{"formula": "rock-salt InN", "sg": "Fm-3m", "xc": "GFN1-xTB (tight binding)", "longitudinal sound speed in the polycrystalline material [km/s]": 5.492, "polycrystalline transverse sound velocity [km/s]": 3.140, "Debye characteristic temperature from elastic data [K]": 427.6, "expt.": "InN (wurtzite, P63mc): Debye temperature = 660 K (calorimetric, calorimetry)"}
{"formula": "cubic AlSb", "sg": "No. 216", "case": "on the lattice of GaSb", "xc": "SevenNet-l3i5 (machine-learned potential)", "longitudinal sound speed in the polycrystalline material [km/s]": 4.257, "polycrystalline transverse sound velocity [km/s]": 1.870, "Debye characteristic temperature from elastic data [K]": 203.9, "expt.": "unstrained AlSb (F-43m): longitudinal speed of sound = 4.85 km/s (298 K), transverse speed of sound = 2.84 km/s, Debye temperature = 292 K"}